Calculated properties

compound, system, method, remark, shortest bond length Cl-Cu (to the surface) [Å], longest bond length Cl-Cu (to the surface) [Å], height above the adsorbate-free surface's top heavy atom [Å]
clean Cu(100) surface, "Cl atom (bonded to 4 Cu of the surface) of the adsorbed product of the step WCl5 → WCl4* + Cl*, adsorption density 0.99 nm⁻²", r2SCAN+rVV10, may be in another magnetic state; the product may have lower forms, 2.44, 2.45, 1.7